(131)-oriented KMoO3 surface (Cmmm, No. 65)
functional: r²SCAN
E_vac − E_F: 3.5 eV

alpha-MoSi2 (I4/mmm), (110) surface
functional: r²SCAN
E_vac − E_F: 4.1 eV
experiment: MoSi2 (I4/mmm): work function = 4.73 eV

InV2O5 (Cmcm), (010) surface
functional: r²SCAN
E_vac − E_F: 4.7 eV

(01-12)-oriented IrLiPd3Zn3 surface (R-3m, No. 166)
functional: r²SCAN
E_vac − E_F: 4.4 eV

(100)-oriented Al2Ir4Sb3Ta3 surface (P-43m, No. 215)
functional: r2SCAN+rVV10
E_vac − E_F: 4.2 eV

(101)-oriented Hg2Rh surface (P4/mmm, No. 123)
functional: r2SCAN+rVV10
E_vac − E_F: 4.5 eV

(0001)-oriented Fe2Ge3Mn3 surface (P63/mcm, No. 193)
functional: r²SCAN
E_vac − E_F: 4.1 eV

(01-18)-oriented Bi2CuSb2 surface (R-3m, No. 166)
functional: r2SCAN+D4
E_vac − E_F: 4.2 eV

PdSn2 (Cmce), (311) surface
functional: r²SCAN
E_vac − E_F: 4.4 eV

(001)-oriented Al2LiRh surface (Cmcm, No. 63)
functional: r²SCAN
E_vac − E_F: 3.7 eV

VTc2Ge (Fm-3m), (210) surface
functional: r2SCAN+rVV10
E_vac − E_F: 4.3 eV

(011)-oriented Al4GaSiTi2 surface (Cmmm, No. 65)
functional: GGA-PBEsol
E_vac − E_F: 4.2 eV

(20-21)-oriented Fe3LaPt2 surface (P6/mmm, No. 191)
functional: r²SCAN
E_vac − E_F: 3.5 eV

(310)-oriented MoSi2Zr2 surface (P4/mbm, No. 127)
functional: r²SCAN
E_vac − E_F: 4.2 eV

elemental sodium (Na) (P42/mnm, No. 136), (100) surface
functional: r²SCAN
E_vac − E_F: 2.7 eV
experiment: Na (Im-3m): work function = 2.8 eV (approximate value)

(112)-oriented Ac2IrN3 surface (Immm, No. 71)
functional: r2SCAN+rVV10
E_vac − E_F: 3.3 eV